{"compound": "thermal ALD of Mo on Mo(110) from MoOCl4, then CH3CH2OH", "system": "doses: 10 Pa for 2 s then 100 Pa for 10 s, with 5 s purges", "method": "a mean-field microkinetic model on RPBE//rev-vdW-DF2 (worse than guessing on published processes)", "remark": "this model missed its lab check; saturation is unsure, as dense layers rebuild the surface; no growth of Mo, with solid Mo4O11 favoured; that may be false, as this functional puts deposition too far uphill", "net Mo loading per cycle at T = 100 °C [atoms/nm²]": 0.00, "net Mo loading per cycle at T = 200 °C [atoms/nm²]": 0.00, "net Mo loading per cycle at T = 300 °C [atoms/nm²]": 0.00, "net Mo loading per cycle at T = 400 °C [atoms/nm²]": 0.00}